crystal  case  method  remark  result
AlH(CH3O)* → Al(CH3O)* + H* over the clean Al-terminated D023-ZrAl3(110) surface  -  optB88-vdW//rev-vdW-DF2  this method puts whole depositions too far uphill  Δ_rE for separately adsorbed species 0.46 eV
dissociation of adsorbed Al(CH3)F into Al(CH3)* and F* on Al-terminated Ni2Al3(10-11)  -  r2SCAN+rVV10//rev-vdW-DF2  this method puts whole depositions too far uphill  Δ_rE for separately adsorbed species -0.26 eV
HCOOH* → COOH* + H* on acac-precovered Rh(111) (1.9 acac/nm²)  1.57 nm² cell, acac: acetylacetonate  RPBE//rev-vdW-DF2  not checked against measurements  Δ_rE for separately adsorbed species -0.62 eV
reaction Ru(CH3C(O)CHC(CH2)O)(acac)2* → Ru(acac)2* + CH3C(O)CHC(CH2)O* on Al/Ru-terminated RuAl(110)  acac: acetylacetonate  r2SCAN+rVV10//rev-vdW-DF2  this method puts whole depositions too far uphill; the slab's lower magnetic state isn't used  Δ_rE for separately adsorbed species -0.86 eV
the reaction CH2C(CH)O* → CH2C(C)O* + H* on Al/Cu-terminated η2-CuAl(001) (axes b < c < a)  -  RPBE//rev-vdW-DF2  not checked against measurements  Δ_rE for separately adsorbed species 0.56 eV
otherwise bare AlAs(110)  reaction PHC(CH3)3* → PH* + H* + CH2C(CH3)2(g) (β-hydride elimination; the group's β H atom goes to a surface As atom that is bonded to its site) at two bonded surface atoms (Al-PHC(CH3)3 and As-H), 1.36 nm² cell  r2SCAN+rVV10  not checked against measurements  energy change of reaction, final state = separated products 2.86 eV; reaction energy, final state = products on the surface before desorption 2.32 eV; ΔE_des of the gaseous product 0.54 eV
fragmentation of Ir(100)-bound BHOC(CF3)(CHC(CF3)(O)) into BH and hexafluoroacetylacetonate (hfac) adsorbates  hfac: hexafluoroacetylacetonate  optB88-vdW//rev-vdW-DF2  not checked against measurements  Δ_rE for separately adsorbed species -0.29 eV
Si(111) with every top Si atom bearing a single H  etch step (*Si)SiBr3 + Br(g) → *Si• + SiBr4(g) (Br• breaking the last Si-Si back bond; once the site has reacted with 2 HBr), 1.15 nm² cell  rev-vdW-DF2//r2SCAN+rVV10  not checked against measurements; its electronic state is in doubt; without the halogen atom's spin-orbit coupling  overall reaction energy, separated reactants to separated products -2.01 eV